Simulation summary

ZrPd₅Ga in P4/mmm, no. 123, -1% uniaxial deformation along [001] by HSE06 → density of states within about 0.2 eV of the Fermi level 0.145 states/eV per atom, energy relative to the unstrained cell 0.703 meV/atom, uniaxial stress, positive in tension -1.536 GPa
Ir₂AgZn₅ in I4/mmm, no. 139 by AM05 → density of states within about 0.2 eV of the Fermi level 0.396 states/eV per atom
LuNi4Ga2Al in R-3m, +1% biaxial strain in the (10-10) plane, other dimensions held by WC → density of states within about 0.2 eV of the Fermi level 0.481 states/eV per atom
Pd₇Ge in Fm3̄m, no. 225 by OFR2 → density of states within about 0.2 eV of the Fermi level 1.268 states/eV per atom